Ba8 Ga4 Hf1 O24 Te2 Ti1 [R-3m] by DD-r²SCANH with spin-orbit coupling → theoretical energy band gap 5.85 eV
B3 In1 Ta3 [Imma] by DFT (r2SCAN) → E_f -0.65 eV/atom
RbCuSe [Pnma] by r²SCAN+rVV10 → mean atomic volume 28.7 A^3/atom
Al1 In1 P2 [Cm] by a search for surface states (r²SCAN) (remark: may differ on a face or cut of like energy) → theoretical band gap narrowing due to unoccupied surface states 0.14 eV, theoretical extension of filled surface states into the gap from the valence band edge 0.00 eV, theoretical total extent of surface states into the band gap 0.14 eV
Al2 N6 W3 (11-22) [P6322] by DFT (r2SCAN) → surface energy per unit area 2.99 J/m²
B1 Ni4 Tb1 (0001) [P6/mmm], NM calculation by DFT (r2SCAN) → surface energy per unit area 2.04 J/m²
Ba1 N4 Si2 Sr1 [Pbcm] by r²SCAN+rVV10 → volumetric mass density 4.88 g/cm3, signed distance to the hull of all other phases (positive above) 7 meV per atom, cohesive energy per atom 5.57 eV/atom
Gd1 O12 Sc2 Y2 Zr1 [Cm] by DFT (r2SCAN) → volumetric mass density 5.33 g/cm3, signed distance to the hull of all other phases (positive above) 96 meV per atom, cohesive energy per atom 6.53 eV/atom
Gd1 La1 O6 U1 [Imm2] by DFT (r2SCAN) (remark: the magnetic order is undecided) → largest site-resolved magnetic moment 6.87 μ_B, magnetization 0.00 T, min(E_non-FM) − E_FM 0.0 meV per magnetic atom
Fe2 Ru8 Si3 Sn2 Ti5 [C2/m] by r²SCAN+rVV10 → bulk modulus 248 GPa
Ag1 F2 K1 [P63/mmc] by hybrid DFT (HSE06) → theoretical minimum direct band gap 4.09 eV, theoretical electronic band gap E_g with SOC included 3.47 eV
PdBi3 [I4/mmm], (001) surface, sites: 1 by RPA, on RPBE's structures (remark: relaxed again to a volume 11% larger than its try's) → RPA adsorption energy of O 1.39 eV, E_ads^RPA(OH) 0.61 eV, RPA adsorption energy of O relative to that of OH 0.78 eV